Simulation summary

At the DFT (PBEsol) level, LaAuSb2 (space group P4/nmm) shows a ξ0 (clean limit) of 754 nm, a λ⟨ω²⟩ of 66 meV², a superconducting gap variation over the Fermi surface of 110 %, an intrinsic London penetration depth of 55 nm and a logarithmically averaged phonon energy ħω_log of 9.1 meV.

According to HSE06 hybrid DFT, TlAgCdSe2 (space group P3m1) has a calculated minimum direct band gap of 0.97 eV.

At the r2SCAN meta-GGA level, bismuth orthophosphate (BiPO4) (space group P3_221) shows a magnetic moment per atom of 0.00 μB/atom.

According to r2SCAN+rVV10, BeGe2F6 (space group C2) has a ρ of 3.46 g cm⁻³, an energy above the convex hull of competing phases of 49 meV/atom and a cohesive energy of the solid of 4.53 eV atom⁻¹.

According to r2SCAN meta-GGA, PdPb2 (space group Fm-3m) has a spectral width of the hyperbolic region of 0.00 eV, a C*ab of 18, a perceptual lightness L* of 93, a CIELAB a* of -4, a yellowness (b*) of 18 and a lowest of the three principal plasma energies of 7.26 eV.

According to DFT (PBEsol), Li2HfN2 (space group P-3m1) has an electron effective mass in the lightest direction of 0.49 m0, a heaviest principal electron mass of 2.77 m0, a conduction-band density of states effective mass of 2.43 m0, a vertical energy gap from the conduction band edge to the next band up of 2.68 eV, a closest approach in energy of the next band to the lowest conduction band in the vicinity of the CBM of 2.48 eV and a smallest principal effective mass of holes of 0.40 m0.

According to r2SCAN+rVV10, HgCdSiTe4 (space group I-4) has a calculated Eg of 1.36 eV.

According to r2SCAN meta-GGA, Zn2BeWN4 (space group Pc) has a ρ of 7.17 g cm⁻³, an energy above the convex hull of competing phases of 6 meV/atom and a cohesive energy of the solid of 4.83 eV atom⁻¹.